Computed values

Mg4As2Se in P-6m2, no. 187
functional: rVV10
calculated E_gap: 0.48 eV

Sn3ZnO4 in Pmm2, no. 25, +3% biaxial strain parallel to (001), zero out-of-plane strain
functional: PBE0@PBE
calculated E_gap: 2.16 eV

Zr3Mo3Bi2 in R32, no. 155
functional: r²SCAN+SOC
calculated E_gap: 0.00 eV

VSnS4 in P3m1, no. 156
functional: HSE06
calculated E_gap: 0.44 eV

Ti3SnSe8, two-dimensional structure, biaxial strain ε∥ = -1%
functional: PBEsol
calculated E_gap: 0.00 eV

InGaAl6N8 in Pm
functional: HSE06@PBE
calculated E_gap: 3.77 eV

Zn2Cd4SeTe5 in Pmm2, +1.6% biaxial strain in the (010) plane
functional: r2SCAN
calculated E_gap: 0.96 eV

Li2LuCl5 in I4/m, no. 87
functional: LDA
calculated E_gap: 4.70 eV

RbF, sheet, on the lattice of CsF
functional: PBEsol
calculated E_gap: 4.89 eV

LaAlTa2O8 in C2, no. 5, +2% biaxial strain parallel to (100), zero out-of-plane strain
functional: HSE06
calculated E_gap: 4.92 eV

WMoS3Se in P3m1
functional: r²SCAN+D3(BJ)
calculated E_gap: 0.98 eV

Cs6CuAgO2 in P-6m2, no. 187
functional: PBEsol
calculated E_gap: 1.51 eV